initially bare diamond(100), with symmetric dimers (2×1), after adsorbing 4.0 HF per nm² (surface area of 1.01 nm² per cell) was studied in r2SCAN+rVV10 (remark: from a provisional projection; r2SCAN+rVV10's magnetism here may be an artefact), where its mean ICOHP per F-C bond, added F with 1 C neighbors equals -11.95 eV and its mean F-C bond order (ICOBI) for added F bonded to 1 C equals 0.87.